DFT results

compound & symmetry & system & functional & remark & result \\
\hline
Rh₃FeTi₈ & P4/mmm & - & DFT-r2SCAN & the magnetic order is undecided & largest site-resolved magnetic moment 0.89 Bohr magnetons; net magnetization 0.01 T; absolute DOS spin polarization at EF 6 %; energy of the lowest non-ferromagnetic order relative to the ferromagnetic state 0.0 meV per magnetic atom \\
Al₂Ba₃P₄ & Pnma & neutral vacancy on the Al sublattice, aluminum-rich environment & DFT-r2SCAN & - & defect formation energy 4.02 eV \\
HgCsSbSe₃ (130) & Cmc2₁ & - & r²SCAN+rVV10 & - & ionization energy 4.50 eV \\
RhSrSb & P2₁/c & - & DFT-r2SCAN & - & crystal density 6.62 g/cm3; decomposition energy (negative if stable) -9 meV atom⁻¹; cohesive energy (E_coh) 4.14 eV atom⁻¹; electronic DOS g(EF) 0.26 per eV per atom \\
Al₂Fe₂DyB (100) & P4/mmm & - & DFT-r2SCAN & on the DyFeB side of (100), C next to Dy, H to Dy and Fe & kinetic barrier to dissociative adsorption of CH₄ gas with the r2SCAN meta-GGA 0.523 eV; r2SCAN activation energy for dissociation of adsorbed CH₄ 0.79 eV; energy of the CH₄ dissociation transition state with the r2SCAN functional 0.52 eV \\
AlGaO₃ & Pna2₁ & - & derived from a search for surface states (r²SCAN) & may differ on a face or cut of like energy; a learned potential puts a cut that couldn't be used 0.25 J/m² lower & surface-to-bulk band gap ratio (semilocal DFT) 73 % \\
SnIrLa₃ (101) & Pnma & - & DFT-r2SCAN & - & specific surface energy 0.75 J/m2 \\
NaGe₂N₃ & Cmc2₁ & - & the study of doping limits (r²SCAN, against HSE06's band edges) & - & E_CBM − E_pin for n-type doping -0.29 eV; lowest Fermi level attainable by p-type doping, referenced to the VBM 0.92 eV; larger of the n-type and p-type doping limits 0.92 eV \\
Ga₅Zn₃Ca₂ & Ibam & - & r²SCAN+rVV10 & - & B0 68 GPa \\
InAsO₃ (112̄0) & R3m & - & r²SCAN+rVV10 & a learned potential puts a cut that couldn't be used 0.08 J/m² lower & electron affinity (semilocal DFT) 4.34 eV; semilocal ionization energy 7.86 eV \\
InBiO₃ & R3c & - & DFT-HSE06 & - & computed smallest valence-to-conduction band separation at the same k-point 4.40 eV; computed band gap in the presence of spin-orbit coupling 3.73 eV \\
LaPd3Pt2 & Cmmm & (001) surface & DFT (LDA) & - & specific surface energy 1.93 J/m2 \\